{"formula": "SF6 adsorbed on bare θ-TaN(0001), ending in Ta", "case": "coverage 1.12 per nm², intact", "xc": "r²SCAN+rVV10", "remark": "the surface is metastable, as it has a lower form; at best metastable, as a reacted form is lower in r2SCAN+rVV10", "shortest adsorbate-surface F(ads)···Ta(surf) contact (non-bonded) [Å]": 3.45, "largest change in S–F bond distance upon adsorption [Å]": 0.006}